We ran DFT (PBE) on the (001) surface of diamond cubic Si in Fd-3m (6.8 Å film, hydrogen-capped) and found that its distance between the film's outermost nuclei other than H is 5.415 Å and its shortest distance between two atoms other than H is 2.355 Å. We ran DFT (PBE) on the wurtzite Si0.5Ge0.5 (10-10) surface (slab thickness 10.3 Å, H-passivated) and found that its distance between the film's outermost nuclei other than H is 7.886 Å and its shortest distance between two atoms other than H is 2.407 Å.